First-principles data

GAM run on HgBe₇S₅Se₃ (space group P3m1, no. 156) finished: volume = 17 Å³/atom
HSE06 run on MnPt intermetallic (space group P4/mmm, no. 123) finished: net spin moment = 0.0 Bohr magnetons per atom
r2SCAN run on Cd2OSe (space group I-42d) (remark: without LO-TO splitting) finished: highest Γ-point phonon frequency = 429 1/cm
PET-OMAD-S (machine-learned potential) run on cadmium zinc selenide (Cd₃ZnSe₄) (space group I4̄2m, no. 121) finished: lowest ω_opt(Γ) (< 0 if imaginary) = 46.31 1/cm
r2SCAN run on A15 Nb3Ge (space group Pm-3n), +1.5% uniaxial strain along [110], other dimensions held (remark: doubtful: the cells may differ in a second way, such as a distortion that only some of them made, so their differences needn't come from the stated change) finished: smallest first-neighbour distance of germanium = 2.881 Å
r2SCAN run on KNaYScS4 (space group P2/m) finished: E_f = -2.1 eV atom⁻¹
AM05 run on D03 Mn₃Si, -1.2% uniaxial deformation along [001] finished: net spin moment = 0.3 Bohr magnetons per atom
HISS run on hafnium vanadium phosphide (HfV₃P₂) (space group I4mm, no. 107), +1.5% (110) biaxial strain finished: volume = 14 Å³/atom